According to r2SCAN, AgRbO (I4/mmm, tetragonal) ((001) biaxial strain, ε∥ = -1.5%, ε⊥ = 0) has an avg. NN distance rNN of 2.288 angstrom, a shortest O–neighbor distance in the first coordination shell of 2.043 angstrom and a d_max from O to its first coordination shell of 2.043 angstrom.
According to PBEsol, a sheet of Ge2P2Te (biaxially strained in plane by -2.4%) has an avg. NN distance rNN of 2.400 angstrom, a distance between the outermost atomic planes of 7.747 angstrom, a shortest Te–neighbor distance in the first coordination shell of 2.776 angstrom and a d_max from Te to its first coordination shell of 2.776 angstrom.
According to PBE, LaPd5 (P6/mmm) (on the lattice of LaNi5) has an avg. NN distance rNN of 2.531 angstrom and a mean distance between the Pd site and its first-shell neighbors of 2.473 angstrom.
According to PBEsol, rock-salt ScN (Fm-3m) (remark: doubtful) has an avg. NN distance rNN of 2.232 angstrom and a mean distance between the scandium site and the 6 closest atoms of 2.232 angstrom.
At the r2SCAN level, AlSc3N4 (Pm, monoclinic) (in the unit cell of In3AlN4) shows an avg. NN distance rNN of 2.036 angstrom and a mean distance between the scandium site and the 4 closest atoms of 2.133 angstrom.
At the PBE level, CuAgBrI (R3m) (on the lattice of NaAgBrI) shows an avg. NN distance rNN of 2.702 angstrom and a mean distance between the copper site and the 6 closest atoms of 2.734 angstrom.
At the PBE level, a sheet of NbHfS4 (biaxially strained in plane by -2%) shows an avg. NN distance rNN of 2.489 angstrom, a distance between the outermost atomic planes of 3.078 angstrom, a shortest Nb–neighbor distance in the first coordination shell of 2.479 angstrom and a d_max from Nb to its first coordination shell of 2.487 angstrom.
At the PBEsol level, Ag7In5 (Imm2) (+2.4% uniaxial strain along [100], other dimensions held) shows an avg. NN distance rNN of 2.894 angstrom, a shortest Ag–neighbor distance in the first coordination shell of 2.879 angstrom and a d_max from Ag to its first coordination shell of 3.219 angstrom.
At the PBEsol level, NbTaLi2O6 (R-3, rhombohedral) ((0001) biaxial strain, ε∥ = +2.4%, ε⊥ = 0) shows an avg. NN distance rNN of 2.013 angstrom, a shortest Li–neighbor distance in the first coordination shell of 2.088 angstrom and a d_max from Li to its first coordination shell of 2.088 angstrom.
At the PBE level, LiNaClBr (R3m, rhombohedral) ([0001] axis strained by -2.25%, remaining dimensions unchanged) shows an avg. NN distance rNN of 2.724 angstrom, a shortest Na–neighbor distance in the first coordination shell of 2.795 angstrom and a d_max from Na to its first coordination shell of 2.930 angstrom.
At the PBEsol level, lithium tetrathiophosphate (I-42m, tetragonal) ([110] axis strained by +2%, remaining dimensions unchanged) shows an avg. NN distance rNN of 2.202 angstrom, a shortest P–neighbor distance in the first coordination shell of 2.056 angstrom and a d_max from P to its first coordination shell of 2.058 angstrom.
According to PBEsol, a sheet of MoSeTe has an avg. NN distance rNN of 2.592 angstrom, a distance between the outermost atomic planes of 3.598 angstrom, a lattice parameter a of 3.315 angstrom and a mean distance between the molybdenum site and the 6 closest atoms of 2.629 angstrom.
At the rev-vdW-DF2 level, hexagonal boron nitride ((0001) biaxial strain, ε∥ = +2.4%, ε⊥ = 0) shows an avg. NN distance rNN of 1.484 angstrom, a shortest N–neighbor distance in the first coordination shell of 1.484 angstrom and a d_max from N to its first coordination shell of 1.484 angstrom.
At the PBE level, WTiO4 (Cmmm, orthorhombic) ((001) biaxial strain, ε∥ = +2.4%, ε⊥ = 0) shows an avg. NN distance rNN of 2.019 angstrom, a shortest W–neighbor distance in the first coordination shell of 2.005 angstrom and a d_max from W to its first coordination shell of 2.041 angstrom.
At the PBEsol level, Al2Ga2SbAs3 (Fmm2, orthorhombic) (sheared by +1.8% between the [001] and [010] axes) shows an avg. NN distance rNN of 2.482 angstrom, a shortest Al–neighbor distance in the first coordination shell of 2.458 angstrom and a d_max from Al to its first coordination shell of 2.624 angstrom.
According to rev-vdW-DF2, Sn2S3Se (P3m1, trigonal) (in the unit cell of W2S3Se) has an avg. NN distance rNN of 2.617 angstrom and a mean distance between the tin site and the 6 closest atoms of 2.658 angstrom.
At the PBE level, Zr5AgSb3 (P63/mcm) (+1.6% uniaxial strain along [11-20], other dimensions held) shows an avg. NN distance rNN of 2.927 angstrom, a shortest Sb–neighbor distance in the first coordination shell of 2.978 angstrom and a d_max from Sb to its first coordination shell of 3.141 angstrom.
According to PBE, SiS2 (I-42d) (on the lattice of GeS2) has an avg. NN distance rNN of 2.171 angstrom and a mean distance between the silicon site and the 4 closest atoms of 2.171 angstrom.
According to PBEsol, AlBiO3 (R3m, rhombohedral) (in the unit cell of BiScO3) has an avg. NN distance rNN of 1.933 angstrom and a mean distance between the aluminum site and the 6 closest atoms of 2.123 angstrom.
At the PBE level, ZnCdTe2 (Pmm2, orthorhombic) ((001) biaxial strain, ε∥ = +1.5%, ε⊥ = 0) shows an avg. NN distance rNN of 2.775 angstrom, a shortest Te–neighbor distance in the first coordination shell of 2.727 angstrom and a d_max from Te to its first coordination shell of 2.874 angstrom.
At the PBE level, a sheet of ReSTe shows an avg. NN distance rNN of 2.516 angstrom, a distance between the outermost atomic planes of 3.523 angstrom, a lattice parameter a of 3.262 angstrom and a mean distance between the rhenium site and the 6 closest atoms of 2.589 angstrom.
At the PBEsol level, Ta6Ti (R-3, rhombohedral) ((0001) biaxial strain, ε∥ = +2.25%, ε⊥ = 0) shows an avg. NN distance rNN of 2.820 angstrom, a shortest Ta–neighbor distance in the first coordination shell of 2.820 angstrom and a d_max from Ta to its first coordination shell of 2.903 angstrom.
According to PBEsol, TaSb2BiO10 (Amm2) (on the lattice of TaSb2VO10) has an avg. NN distance rNN of 1.895 angstrom and a mean distance between the bismuth site and the 5 closest atoms of 2.017 angstrom.
At the PBEsol level, B1 rubidium hydride ((001) biaxial strain, ε∥ = -3%, ε⊥ = 0) shows an avg. NN distance rNN of 2.865 angstrom, a shortest Rb–neighbor distance in the first coordination shell of 2.865 angstrom and a d_max from Rb to its first coordination shell of 2.953 angstrom.